First-principles data

Within PBE+D4, CaHg5 (space group F-43m) (remark: doubtful) is found to have a density of states at the Fermi level of 0.501 states/eV per atom.

Within DFT (PBEsol), MoReTe4 (space group P-6m2) (under 3 GPa pressure) (remark: doubtful: the k-mesh, or the interpolation on it, may be too coarse) is found to have a density of states at the Fermi level of 0.655 states/eV per atom.

Within r2SCAN meta-GGA, GeBiGaSe4 (space group I-4m2) (under 4 GPa pressure) is found to have a density of states at the Fermi level of 0.216 states/eV per atom.

manganese telluride (MnTe) (space group Fm-3m) (biaxially strained by +1% in the (111) plane) was studied in r2SCAN meta-GGA (remark: not the ground state), where its density of states at the Fermi level equals 0.362 states/eV per atom, its ⟨v_F⟩ equals 6.351 10⁵ m/s, its spin polarization ratio near the Fermi energy equals 15.91 % and its maximum spin magnetic moment on a single atom equals 4.399 μ_B. In experiments on unstrained MnTe (NiAs type, P63/mmc), the ordered moment is 5 μB (for Mn).

AuAgHg2 (space group Pmm2) (biaxially strained by -0.75% in the (001) plane) was studied in vdW-DF-cx, where its density of states at the Fermi level equals 0.333 states/eV per atom.

Pb2TiRuO6 (space group Fm-3m) (in the Ba2TiRuO6 lattice) was studied in r2SCAN meta-GGA, where its density of states at the Fermi level equals 0.251 states/eV per atom, its spin polarization ratio near the Fermi energy equals -100 % and its maximum spin magnetic moment on a single atom equals 1.149 μ_B.

Within BLYP, PbRu2HfO6 (space group P4/mmm) is found to have a density of states at the Fermi level of 0.615 states/eV per atom.

Cu3CoNi2P3 (space group Amm2) (-1% biaxial strain in the (010) plane) was studied in MS2, where its density of states at the Fermi level equals 0.512 states/eV per atom.

SnAu (space group P6_3mc) (in the SnGe lattice) was studied in DFT (PBE) (remark: doubtful), where its density of states at the Fermi level equals 0.594 states/eV per atom and its ⟨v_F⟩ equals 6.905 10⁵ m/s.

α-tungsten carbide was studied in DFT-LDA, where its density of states at the Fermi level equals 0.146 states/eV per atom.

Within LDA+U, GdCu5 (space group P6/mmm) (remark: doubtful) is found to have a density of states at the Fermi level of 1.110 states/eV per atom and a spin polarization ratio near the Fermi energy of 54.79 %.

Cd3S2Se (space group P-3m1) (+1.5% biaxial strain in (10-10), no Poisson relaxation) was studied in DFT (PBEsol), where its density of states at the Fermi level equals 0.115 states/eV per atom, its strain energy E_s equals 5.029 meV per atom and its mean in-plane stress (negative in compression) equals 2.500 GPa.

SrHfC4 (space group C2/m) was studied in DFT (PBEsol), where its density of states at the Fermi level equals 0.251 states/eV per atom, its polycrystalline shear modulus in the Voigt-Reuss-Hill approximation equals 50.56 GPa and its polycrystalline Young's modulus (Hill) equals 132.1 GPa.

Ba2TiNbO6 (space group P4/mmm) (on the lattice of Sr2TiNbO6) was studied in DFT (PBE), where its density of states at the Fermi level equals 0.201 states/eV per atom.

gamma'-molybdenum monocarbide (space group P6_3/mmc) was studied in DFT (PBEsol) (remark: doubtful), where its density of states at the Fermi level equals 0.342 states/eV per atom.

Within vdW-DF-cx, Mn4Sb3As (space group P-6m2) is found to have a density of states at the Fermi level of 0.657 states/eV per atom, a spin polarization ratio near the Fermi energy of -8.47 % and a maximum spin magnetic moment on a single atom of 3.174 μ_B.

Within TPSS, Mn2PBr (space group P3m1) is found to have a density of states at the Fermi level of 0.425 states/eV per atom, a ⟨v_F⟩ of 1.839 10⁵ m/s, a spin polarization ratio near the Fermi energy of -31.08 % and a maximum spin magnetic moment on a single atom of 3.753 μ_B.

Y2MnCoPb2 (space group P-4m2) was studied in DFT-LDA, where its density of states at the Fermi level equals 1.377 states/eV per atom, its spin polarization ratio near the Fermi energy equals 12.85 % and its maximum spin magnetic moment on a single atom equals 2.917 μ_B.

Bi (space group Im-3m) (at 0.5 GPa) was studied in DFT (PBE), where its density of states at the Fermi level equals 0.681 states/eV per atom and its ⟨v_F⟩ equals 13.28 10⁵ m/s.

PdNi (space group R-3m) (biaxially strained by +1.5% in the (0001) plane) was studied in DFT (PBEsol), where its density of states at the Fermi level equals 1.727 states/eV per atom, its ⟨v_F⟩ equals 2.749 10⁵ m/s, its spin polarization ratio near the Fermi energy equals -83.22 % and its maximum spin magnetic moment on a single atom equals 0.835 μ_B.

C15 HfCr2 was studied in DFT (PBEsol), where its density of states at the Fermi level equals 0.604 states/eV per atom.

Within DFT-LDA, Ta2NbC3 (space group P-3m1) (under 6 GPa pressure) is found to have a density of states at the Fermi level of 0.283 states/eV per atom.

Within DFT (PBEsol), AlVRe2 (space group F-43m) (-1.5% uniaxial strain along [001]) is found to have a density of states at the Fermi level of 0.929 states/eV per atom, a ⟨v_F⟩ of 3.729 10⁵ m/s, a strain energy E_s of 1.135 meV per atom and a uniaxial stress (+ tensile, − compressive) of -1.713 GPa.

Mg6LaPd (space group Amm2) (under 1.5 GPa pressure) was studied in DFT (PBE) (remark: doubtful), where its density of states at the Fermi level equals 0.665 states/eV per atom.

rutile niobium dioxide (space group P4_2/mnm) was studied in SCAN, where its density of states at the Fermi level equals 0.491 states/eV per atom.

La3CeO4 (space group Amm2) (at 15 GPa) was studied in PBE+D3(BJ)+U, where its density of states at the Fermi level equals 0.868 states/eV per atom, its spin polarization ratio near the Fermi energy equals 26.61 % and its maximum spin magnetic moment on a single atom equals 0.981 μ_B.

nickel(II) sulfide (NiS) (space group Fm-3m) (biaxially strained by -1% in the (001) plane) was studied in BLYP, where its density of states at the Fermi level equals 0.766 states/eV per atom, its ⟨v_F⟩ equals 6.241 10⁵ m/s, its strain energy E_s equals 2.137 meV per atom and its mean in-plane stress (negative in compression) equals -2.323 GPa.

Pr2MnTiO6 (space group Fm-3m) was studied in DFT (PBEsol) (remark: not the ground state; doubtful), where its density of states at the Fermi level equals 2.244 states/eV per atom and its spin polarization ratio near the Fermi energy equals 76.23 %.

Within rSCAN, MoN (space group P63/mmc) (+2% biaxial strain in the (0001) plane) is found to have a density of states at the Fermi level of 0.383 states/eV per atom.

1T-rhodium ditelluride was studied in DFT-LDA, where its density of states at the Fermi level equals 0.531 states/eV per atom and its ⟨v_F⟩ equals 6.652 10⁵ m/s.

AuMgPb8 (space group C222) was studied in r2SCAN+rVV10 (remark: doubtful), where its density of states at the Fermi level equals 0.387 states/eV per atom.

HfSeTe (space group P3m1) (under 2 GPa pressure) was studied in DFT-LDA, where its density of states at the Fermi level equals 0.282 states/eV per atom and its ⟨v_F⟩ equals 4.466 10⁵ m/s.